First-principles data

formula  system  method  remark  result
clean W(110) surface  reaction Hf(NMe2)4 → C8H23HfN4* + H* (by C-H scission; Hf(NMe2)4 = tetrakis(dimethylamido)hafnium) at a full inhibitor layer of bis(dimethylamino)dimethylsilane (bound by SiMe2(NMe2)2 → SiC4H12N* + C2H6N*; 1.3 per nm²), cell footprint 1.48 nm²  r2SCAN+rVV10  not checked against measurements; an unconfirmed saddle; the inhibitors move aside, over an unknown barrier  transition-state energy (relative to the separated reactants) 0.78 eV; activation barrier (from the adsorbed state) 1.56 eV; shift of the transition-state energy by the inhibitor (inhibited less uninhibited surface, each at its best site) 4.40 eV
clean TiN (100) facet  reaction MoCp2H2 → C10H11Mo* + H* (by C-H scission, with the H going to the surface's N; MoCp2H2 = bis(cyclopentadienyl)dihydridomolybdenum), cell footprint 1.16 nm²  optB88-vdW//r2SCAN+rVV10  r2SCAN+rVV10 missed its lab check on barriers; a higher saddle may lie on the way; crowded by its periodic images  transition-state energy (relative to the separated reactants) -0.72 eV
amorphous HfO2 with 6.7 OH per nm²  reaction [C2H5O]* + Ru(EtCp)2 → EtCp* + [C2H5O]Ru(EtCp) (Ru(EtCp)2 = bis(ethylcyclopentadienyl)ruthenium) at a full inhibitor layer of ethanol (bound by EtOH + OH* → C2H5O* + H2O; 5.9 per nm²), 1.19 nm² cell  rev-vdW-DF2//r2SCAN+rVV10  not checked against measurements; an inhibitor lifts off the surface, over an unknown barrier; from a constrained structure, not a true saddle; one patch of a glass that a learned potential made  transition-state energy (relative to the separated reactants) 4.09 eV; activation barrier (from the adsorbed state) 4.80 eV
amorphous SiO2 with 4.1 OH/nm²  reaction O-[C3H9Si]* + HfCl4 → O-HfCl3* + [C3H9Si]Cl at a full inhibitor layer of (dimethylamino)trimethylsilane (bound by SiMe3(NMe2) + H* → SiC3H9* + C2H7N; 2.8 per nm²), less one molecule per cell,, cell footprint 1.45 nm²  rev-vdW-DF2//r2SCAN+rVV10  not checked against measurements; one patch of a glass that a learned potential made; the slab has a lower form  transition-state energy (relative to the separated reactants) 0.90 eV; activation barrier (from the adsorbed state) 1.57 eV; reaction energy (from the separated reactants to the adsorbed products) -0.47 eV; reaction energy (from the separated reactants to the separated products) -0.12 eV
clean Ru(0001) surface  reaction SiH3(NiPr2) → SiH3* + NiPr2* (SiH3(NiPr2) = (diisopropylamino)silane) at a full inhibitor layer of butanethiol (bound by BuSH → C4H9S* + ½ H2; 5.7 per nm²), cell footprint 1.57 nm²  optB88-vdW//r2SCAN+rVV10  not checked against measurements; from a constrained structure, not a true saddle; the inhibitors move aside, over an unknown barrier  transition-state energy (relative to the separated reactants) 5.25 eV; activation barrier (from the adsorbed state) 5.77 eV; shift of the transition-state energy by the inhibitor (inhibited less uninhibited surface, each at its best site) 7.42 eV
amorphous Al2O3 with 7.2 OH/nm²  reaction O-H* + MoO2Cl2 → O-MoO2Cl* + HCl at a full inhibitor layer of hexamethyldisilazane (bound by SiMe3(NHSiMe3) + H* → SiC3H9* + SiC3H11N; 2.7 per nm²), cell footprint 1.11 nm²  ωB97M-V//r2SCAN+rVV10  not checked against measurements; from a constrained structure, not a true saddle; one patch of a glass that a learned potential made; the products lie above the transition state; the slab has a lower form  transition-state energy (relative to the separated reactants) 0.02 eV
a-Si3N4 surface bearing 4.3 NH2 groups and 4.3 NH groups per nm²  reaction RuO4 → RuO4* (in which the surface's Si-N bond parts) at a full inhibitor layer of benzotriazole (bound by benzotriazole + NH2* → C6H4N3* + NH3; 3.4 per nm²), cell footprint 1.16 nm²  HSE06-D3(BJ)//r2SCAN+rVV10  not checked against measurements; a structure isn't fully relaxed; from a constrained structure, not a true saddle; its edge-sharing tetrahedra may be unusually reactive; one patch of a glass that a learned potential made; the slab has a lower form  transition-state energy (relative to the separated reactants) 2.22 eV; activation barrier (from the adsorbed state) 2.87 eV; shift of the transition-state energy by the inhibitor (inhibited less uninhibited surface, each at its best site) 1.67 eV
clean Cu(111) surface  reaction Hf(NMe2)4 → Hf(NMe2)3* + NMe2* (Hf(NMe2)4 = tetrakis(dimethylamido)hafnium) at a full inhibitor layer of diethyl sulfide (bound by Et2S → C4H9S* + ½ H2; 2.7 per nm²), less one molecule per cell,, cell footprint 1.48 nm²  rev-vdW-DF2//r2SCAN+rVV10  not checked against measurements; an unconfirmed saddle; the inhibitors move aside, over an unknown barrier  transition-state energy (relative to the separated reactants) 0.30 eV; activation barrier (from the adsorbed state) 1.15 eV